Simulation summary

Mg3ScZr2 [No. 12], Ti(Zr) (next to 3 Mg, 3 Sc and 6 Zr), 1 in 12 | DFT-PBEsol | density of states within about 0.4 eV of the Fermi level: 0.921 states/eV per atom
Bi2SSe2 (010) surface [No. 62], 4.1 Å film | DFT-HSE06 | mean distance to the nearest neighbour: 2.598 Å | distance between the film's outermost nuclei: 2.955 Å | shortest distance between two atoms: 2.534 Å
Mo2N3Nb [No. 182] | DFT-PBEsol (remark: doubtful) | energy of mixing from MoN and NbN in the P63/mmc structure: -10.09 meV/atom
GdPd2SiGe [Cmcm] | DFT-PBEsol | volume: 17.4 Å³/atom